Calculated properties

r2SCAN gives Y2Rh5SnSi2 in P4/mbm (remark: metallic, and in good metals electrons carry most of the heat) a B/G ratio of 2.45, a longitudinal wave speed cL of 5.36 km/s, a shear wave velocity of 2.76 km/s, an average sound velocity of 3.09 km/s, a TD of 360 K and a minimum phonon thermal conductivity of 0.93 W m⁻¹ K⁻¹. r2SCAN gives Ca4ZnO5 in I4 a B/G ratio of 1.68, a longitudinal wave speed cL of 7.32 km/s, a shear wave velocity of 4.22 km/s, an average sound velocity of 4.68 km/s, a TD of 593 K and a minimum phonon thermal conductivity of 1.6 W m⁻¹ K⁻¹. r²SCAN+rVV10 gives B2TeO5 in C2/c, No. 15 a B/G ratio of 2.19, a longitudinal wave speed cL of 3.28 km/s, a shear wave velocity of 1.75 km/s, an average sound velocity of 1.95 km/s, a TD of 247 K and a minimum phonon thermal conductivity of 0.68 W m⁻¹ K⁻¹. r2SCAN predicts that ScZn11Ga in C2/m, No. 12 (remark: metallic, and in good metals electrons carry most of the heat) has a B/G ratio of 1.71, a longitudinal wave speed cL of 4.85 km/s, a shear wave velocity of 2.78 km/s, an average sound velocity of 3.09 km/s, a TD of 374 K and a minimum phonon thermal conductivity of 0.96 W m⁻¹ K⁻¹.